Within optB88-vdW//rev-vdW-DF2, the reaction Al(CH3)3F* → Al(CH3)2F* + CH3* on Mo(321) (remark: the same calculation in rev-vdW-DF2 missed its lab check; a bond is so stretched that an adsorbate may be little more than its pieces) is found to have an activation barrier from the adsorbed reactant of 0.03 eV.
decomposition of adsorbed CH3CH2CCHCCHCH to adsorbed CHCHCCHC and adsorbed C2H5 on Co/Si-terminated CoSi2(110) was studied in rev-vdW-DF2 (remark: this method missed its lab check), where its activation barrier from the adsorbed reactant equals 1.43 eV.
Within rev-vdW-DF2, the elementary step HCOOH* → HCO* + OH* on Rh(111) at an F precoverage of 9.9 nm⁻² (1.01 nm² cell) (remark: this method missed its lab check on clean surfaces' barriers; the layer rearranges into a higher form than its reference, and a lower one may exist) is found to have an activation barrier from the adsorbed reactant of 1.97 eV, a reverse activation barrier from the separately adsorbed products of 0.86 eV and an energy of the transition state relative to the gas-phase reactant of 0.53 eV.
SiHCl3* → SiHCl2* + Cl* on Ni/Si-terminated NiSi(111) with 1.9 (EtCp) per nm² already adsorbed (1.54 nm² cell) was studied in rev-vdW-DF2 (remark: this method missed its lab check on clean surfaces' barriers; the layer rearranges into a higher form than its reference, and a lower one may exist), where its activation barrier from the adsorbed reactant equals 1.07 eV, its reverse activation barrier from the separately adsorbed products equals 2.55 eV and its energy of the transition state relative to the gas-phase reactant equals 0.54 eV.
the reaction cyclo[CH(Si)CHCHCHCH]* → (Cp)* + Si* on Mo/Si-terminated tetragonal MoSi2(110) was studied in rev-vdW-DF2 (remark: this method missed its lab check), where its activation barrier from the adsorbed reactant equals 0.33 eV.
the reaction SiBr3N(CH3)2* → N(CH3)2* + SiBr3* on Si-terminated Mo5Si3(110) was studied in RPBE//rev-vdW-DF2 (remark: only an estimate, as no saddle converged; further bonds break past the saddle; the reactant is unbound in this method, so this means little), where its activation barrier from the adsorbed reactant equals 0.35 eV.
Within RPBE//rev-vdW-DF2, decomposition of adsorbed CHC(C)CC to adsorbed CCCC and adsorbed CH on Al/Ru-terminated RuAl(110) is found to have an activation barrier from the adsorbed reactant of 0.39 eV.
the reaction Cu(hfac)(cod)* → Cu(cyclo[CCH2CH2CHCHCH2CH2CH])(hfac)* + H* on Al/Cu-terminated θ-CuAl2(101) (cod: 1,5-cyclooctadiene, hfac: hexafluoroacetylacetonate) was studied in RPBE//rev-vdW-DF2 (remark: the surface itself rearranges; it probably has a faster way to split), where its activation barrier from the adsorbed reactant equals 1.58 eV and its energy of the transition state relative to the gas-phase reactant equals 1.33 eV.
the reaction tmm* → CH2C(CH)CH2* + H* on Hf/N-terminated HfN(100) (tmm: trimethylenemethane) was studied in r2SCAN+rVV10//rev-vdW-DF2 (remark: the same calculation in rev-vdW-DF2 missed its lab check), where its activation barrier from the adsorbed reactant equals 1.56 eV.
Within RPBE//rev-vdW-DF2, the reaction IrCp(CO)2* → Ir(cyclo[CCHCHCHCH])(CO)2* + H* on Ir(100) (remark: an adsorbate's ring lies on the surface, and has nearly left its metal; it probably has a faster way to split) is found to have an activation barrier from the adsorbed reactant of 0.70 eV.
the reaction Ru(CH3)Cp(CO)2* → Ru(cyclo[CCHCHCHCH])(CH3)(CO)2* + H* on Ru(0001) precovered with 7.5 NH per nm² (1.59 nm² cell) was studied in r2SCAN+rVV10//rev-vdW-DF2 (remark: the same calculation in rev-vdW-DF2 missed its lab check on clean surfaces' barriers; the layer has a lower arrangement that the search missed), where its activation barrier from the adsorbed reactant equals 0.32 eV, its energy of the transition state relative to the gas-phase reactant equals -2.45 eV and its energy of the transition state less that on the clean surface, both relative to the gas equals 0.70 eV.
Within optB88-vdW//rev-vdW-DF2, dissociative splitting of O2(ads) to 2 O(ads) over Al-terminated NiAl (100) (remark: the same calculation in rev-vdW-DF2 missed its lab check; the path may rise further; it probably has a faster way to split; only an estimate, as no saddle converged) is found to have an activation barrier from the adsorbed reactant of 0.02 eV and an energy of the transition state relative to the gas-phase reactant of -4.06 eV.